Crystal	Symmetry	Theory	Result	observed
Ni2IrSe6	C2/m	r2SCAN+rVV10	optical absorption per unit volume of a small spherical particle in water between 400 and 700 nm 21 μm²/μm³; optical absorption per unit volume of a small spherical particle in water between 700 and 1350 nm 4.6 μm²/μm³	-
ScPtIn	Pnma	r2SCAN meta-GGA	average Bader charge of Sc 1.63 e; average Bader charge of Pt -1.87 e; average Bader charge of In 0.24 e	-
CrI2	Cmc21	r2SCAN+U+rVV10	hull distance 0.0 meV per atom; density ρ 5.02 g/cm^3; formation energy E_f calculated with spin–orbit coupling (SOC) -0.553 eV per atom	formation enthalpy = -159 kJ/mol (orthorhombic); CrI2 (phase not stated): density = 5.1 g/cm³ (298 K)
Cs2RbInP2	Ibam	r2SCAN+rVV10	m*h,a 0.93 m0; hole eff. mass (c direction) 1.5 m0; b-axis hole effective mass 4.1 m0	-